Simulation summary

| formula | space group | case | functional | minimum Cl-Hf distance [Å] | minimum Cl-C distance [Å] | off-center displacement of Cl from the vacancy at the nearest ideal C site [Å] | d(Cl–nearest vacant Hf site) [Å] |
|---|---|---|---|---|---|---|---|
| hafnium carbide HfC | Fm3̄m, #225 | one Cl atom captured by the Hf monovacancy, 5 Hf and 5 C around the Cl atom, C of the host moved out of lattice position | r2SCAN | 2.49 | 2.97 | 0.27 | 2.1 |